Computed values

compound & space group & method & result \\
\hline
Sr$_{2}$Ni(SeO$_{3}$)$_{2}$Cl$_{2}$ & P2$_{1}$/c & r2SCAN+U & rms displacement at 298 K (O, a) 0.106 Å; rms displacement at 298 K (O, b) 0.112 Å; rms displacement at 298 K (O, c) 0.115 Å \\
YNiAl$_{4}$Ge$_{2}$ & R$\bar{3}$m & DFT (r2SCAN) & rms displacement at 298 K (Ge, c) 0.075 Å; rms displacement at 298 K (Ge, perpendicular to c) 0.075 Å \\
KAgZrSeS2 & P21/m & DFT (r2SCAN) & rms displacement at 298 K (Zr, a) 0.111 Å; rms displacement at 298 K (Zr, b) 0.086 Å; rms displacement at 298 K (Zr, c) 0.105 Å; rms displacement at 298 K (Se, a) 0.128 Å; rms displacement at 298 K (Se, b) 0.112 Å; rms displacement at 298 K (Se, c) 0.107 Å \\
La$_{3}$BeInS$_{7}$ & P6$_{3}$ & DFT (r2SCAN) & rms displacement at 298 K (La, c) 0.107 Å; rms displacement at 298 K (La, perpendicular to c) 0.092 Å; rms displacement at 298 K (Be, c) 0.097 Å; rms displacement at 298 K (Be, perpendicular to c) 0.107 Å; rms displacement at 298 K (In, c) 0.078 Å; rms displacement at 298 K (In, perpendicular to c) 0.096 Å \\
TmTaO$_{4}$ & P2/c & DFT (r2SCAN) & rms displacement at 298 K (Tm, a) 0.060 Å; rms displacement at 298 K (Tm, b) 0.064 Å; rms displacement at 298 K (Tm, c) 0.061 Å; rms displacement at 298 K (Ta, a) 0.055 Å; rms displacement at 298 K (Ta, b) 0.058 Å; rms displacement at 298 K (Ta, c) 0.052 Å \\
CaCTeO$_{5}$ & Pbca & DFT (r2SCAN) & rms displacement at 298 K (Te, a) 0.082 Å; rms displacement at 298 K (Te, b) 0.083 Å; rms displacement at 298 K (Te, c) 0.080 Å; rms displacement at 298 K (O, a) 0.118 Å; rms displacement at 298 K (O, b) 0.099 Å; rms displacement at 298 K (O, c) 0.099 Å \\
NaVO$_{2}$ & C2/m & r2SCAN+U & rms displacement at 298 K (O, a) 0.072 Å; rms displacement at 298 K (O, b) 0.067 Å; rms displacement at 298 K (O, c) 0.073 Å \\
CsTiI$_{3}$ & C2/c & r2SCAN+U+rVV10 & rms displacement at 298 K (I, a) 0.163 Å; rms displacement at 298 K (I, b) 0.161 Å; rms displacement at 298 K (I, c) 0.182 Å \\
Ba$_{3}$FeSbO$_{7}$ & I4mm & r2SCAN+U & rms displacement at 298 K (Ba, c) 0.076 Å; rms displacement at 298 K (Ba, perpendicular to c) 0.078 Å; rms displacement at 298 K (Fe, c) 0.080 Å; rms displacement at 298 K (Fe, perpendicular to c) 0.066 Å; rms displacement at 298 K (Sb, c) 0.061 Å; rms displacement at 298 K (Sb, perpendicular to c) 0.052 Å \\
VSiO(PO4)2 & P4/ncc & r2SCAN+U & rms displacement at 298 K (O, c) 0.109 Å; rms displacement at 298 K (O, perpendicular to c) 0.098 Å \\
AgSbTeO$_{6}$ & P$\bar{3}$1c & DFT (r2SCAN) & rms displacement at 298 K (O, c) 0.107 Å; rms displacement at 298 K (O, perpendicular to c) 0.094 Å \\
CuAu-ordered GaAlAs$_{2}$ & P$\bar{4}$m2 & DFT (r2SCAN) & rms displacement at 298 K (Ga, c) 0.092 Å; rms displacement at 298 K (Ga, perpendicular to c) 0.091 Å; rms displacement at 298 K (Al, c) 0.089 Å; rms displacement at 298 K (Al, perpendicular to c) 0.091 Å; rms displacement at 298 K (As, c) 0.084 Å; rms displacement at 298 K (As, perpendicular to c) 0.085 Å \\
LaAuOSe & Cmme & DFT (r2SCAN) & rms displacement at 298 K (O, a) 0.082 Å; rms displacement at 298 K (O, b) 0.084 Å; rms displacement at 298 K (O, c) 0.098 Å; rms displacement at 298 K (Se, a) 0.099 Å; rms displacement at 298 K (Se, b) 0.110 Å; rms displacement at 298 K (Se, c) 0.092 Å \\
NASICON-type CdZr$_{4}$(PO$_{4}$)$_{6}$ & - & DFT (r2SCAN) & rms displacement at 298 K (Cd, c) 0.071 Å; rms displacement at 298 K (Cd, perpendicular to c) 0.131 Å; rms displacement at 298 K (Zr, c) 0.068 Å; rms displacement at 298 K (Zr, perpendicular to c) 0.070 Å; rms displacement at 298 K (P, c) 0.082 Å; rms displacement at 298 K (P, perpendicular to c) 0.071 Å \\
AgCrSnSe2S2 & Imm2 & DFT (r2SCAN) & rms displacement at 298 K (Ag, a) 0.140 Å; rms displacement at 298 K (Ag, b) 0.118 Å; rms displacement at 298 K (Ag, c) 0.129 Å; rms displacement at 298 K (Cr, a) 0.085 Å; rms displacement at 298 K (Cr, b) 0.087 Å; rms displacement at 298 K (Cr, c) 0.086 Å \\
FeN2 & Pnnm & DFT (r2SCAN) & rms displacement at 298 K (Fe, a) 0.048 Å; rms displacement at 298 K (Fe, b) 0.050 Å; rms displacement at 298 K (Fe, c) 0.057 Å; rms displacement at 298 K (N, a) 0.054 Å; rms displacement at 298 K (N, b) 0.057 Å; rms displacement at 298 K (N, c) 0.065 Å \\
D019 Mg$_{3}$Sn & - & DFT (r2SCAN) & rms displacement at 298 K (Mg, c) 0.128 Å; rms displacement at 298 K (Mg, perpendicular to c) 0.123 Å; rms displacement at 298 K (Sn, c) 0.118 Å; rms displacement at 298 K (Sn, perpendicular to c) 0.112 Å \\
CuBe2GaSe4 & I-42m & DFT (r2SCAN) & rms displacement at 298 K (Cu, c) 0.108 Å; rms displacement at 298 K (Cu, perpendicular to c) 0.111 Å; rms displacement at 298 K (Be, c) 0.101 Å; rms displacement at 298 K (Be, perpendicular to c) 0.100 Å; rms displacement at 298 K (Ga, c) 0.086 Å; rms displacement at 298 K (Ga, perpendicular to c) 0.089 Å \\
LaNiP & P6$_{3}$/mmc & DFT (r2SCAN) & rms displacement at 298 K (La, c) 0.081 Å; rms displacement at 298 K (La, perpendicular to c) 0.079 Å; rms displacement at 298 K (Ni, c) 0.097 Å; rms displacement at 298 K (Ni, perpendicular to c) 0.081 Å; rms displacement at 298 K (P, c) 0.090 Å; rms displacement at 298 K (P, perpendicular to c) 0.074 Å \\
ZnMnGa4S8 & C2 & DFT (r2SCAN) & rms displacement at 298 K (Ga, a) 0.100 Å; rms displacement at 298 K (Ga, b) 0.095 Å; rms displacement at 298 K (Ga, c) 0.098 Å; rms displacement at 298 K (S, a) 0.101 Å; rms displacement at 298 K (S, b) 0.101 Å; rms displacement at 298 K (S, c) 0.098 Å \\
La$_{2}$IrIn$_{8}$ & P4/mmm & DFT (r2SCAN) & rms displacement at 298 K (La, c) 0.080 Å; rms displacement at 298 K (La, perpendicular to c) 0.077 Å; rms displacement at 298 K (Ir, c) 0.088 Å; rms displacement at 298 K (Ir, perpendicular to c) 0.075 Å; rms displacement at 298 K (In, c) 0.102 Å; rms displacement at 298 K (In, perpendicular to c) 0.107 Å \\
MgZnSe$_{2}$ & R3m & r2SCAN+rVV10 & rms displacement at 298 K (Mg, c) 0.119 Å; rms displacement at 298 K (Mg, perpendicular to c) 0.122 Å; rms displacement at 298 K (Zn, c) 0.120 Å; rms displacement at 298 K (Zn, perpendicular to c) 0.121 Å; rms displacement at 298 K (Se, c) 0.107 Å; rms displacement at 298 K (Se, perpendicular to c) 0.109 Å \\
CsScGeS3 & P21/m & r2SCAN+rVV10 & rms displacement at 298 K (Cs, a) 0.135 Å; rms displacement at 298 K (Cs, b) 0.123 Å; rms displacement at 298 K (Cs, c) 0.158 Å; rms displacement at 298 K (Sc, a) 0.110 Å; rms displacement at 298 K (Sc, b) 0.086 Å; rms displacement at 298 K (Sc, c) 0.105 Å \\
AlH$_{3}$ & R$\bar{3}$c & DFT (r2SCAN) & rms displacement at 298 K (Al, c) 0.078 Å; rms displacement at 298 K (Al, perpendicular to c) 0.082 Å; rms displacement at 298 K (H, c) 0.151 Å; rms displacement at 298 K (H, perpendicular to c) 0.147 Å \\